compound; theory; remark; energy at the lower step edge relative to the terrace [eV]
single Cu adatom at a close-packed step on Cu(100) with Sb in every other edge site; RPBE; "the adatom is metastable, as it's lower once it enters or rearranges the surface; the added element's arrangement is assumed"; -0.193
single Mo adatom at a close-packed step on Mo(110) with Bi in every other edge site; PBEsol; "the adatom is metastable, as it's lower once it enters or rearranges the surface; the added element's arrangement is assumed"; -0.395
one adsorbed Ir atom at an A-type step (square microfacet) of Ir(111) with an alternating Ir–In step edge; PBEsol; "the adatom is metastable, as it's lower once it enters or rearranges the surface; the added element's arrangement is assumed"; -1.529
Ru monomer at a triangular-microfacet B step of Ru(0001) with every third edge atom replaced by Cu; PBEsol; "functionals disagree on its spin; the added element's arrangement is assumed"; -0.621
Mo monomer at a close-packed step on Rh(100); RPBE; -; -0.286